Computed values

Task: estimate the DFT-HSE06 result for CdAg2O4 (space group I4_1/amd, no. 141).
Answer: calculated direct gap E_g^dir 2.27 eV and calculated band gap in the presence of spin-orbit coupling 1.98 eV

Q: What does DFT-r2SCAN give for SnAlAu3Ca (space group C2/c, no. 15)?
A: The DOS at the Fermi level is 0.29 per eV per atom.

Q: What does r2SCAN+U give for VTiCa2O6 (space group P2_1/c, no. 14)?
A: The Ti quadrupolar coupling constant C_Q (absolute value) is 23.4 MHz, the highest pure quadrupole resonance frequency of titanium is 5.00 MHz, the zz component of the V electric-field-gradient tensor in its principal axis system is 6.44 ×10²¹ V/m², the V quadrupolar asymmetry parameter η_Q is 0.08, the V quadrupolar coupling constant C_Q (absolute value) is 8.10 MHz and the highest pure quadrupole resonance frequency of vanadium is 1.73 MHz.

Task: estimate the r2SCAN+rVV10 result for Bi5Ca (space group Cmmm, no. 65).
Answer: unscreened Drude plasma energy 5.20 eV, minimum unscreened plasma energy over polarizations 4.49 eV, position of the lowest plasmon resonance 13.88 eV, −Re(ε)/Im(ε) at a wavelength of 633 nm 0.64, solar absorptivity of the opaque material 25 % and fraction of daylight transmitted by a 10-nm-thick film 15 %

Task: estimate the DFT-r2SCAN result for Sc3SbP (space group Pmmn, no. 59).
Answer: formation energy from the elements -1.2 eV atom⁻¹

Task: estimate the DFT-r2SCAN result for AgAuTeS3 (space group P21/m).
Answer: G 16.2 GPa, Young's modulus 41.8 GPa, Poisson's ratio ν 0.29, crystal density 6.26 g cm⁻³, K 27.3 GPa and universal anisotropy index A^U 2.5

Task: estimate the DFT-r2SCAN result for La2MgTcO6 (space group C2/m).
Answer: formation energy from the elements -3.0 eV atom⁻¹

Task: estimate the DFT-r2SCAN result for V8Ga2Al (space group C2/m).
Answer: closest V–V contact distance 2.52 Å, V–Ga nearest-neighbor distance 2.58 Å and V–Al nearest-neighbor distance 2.60 Å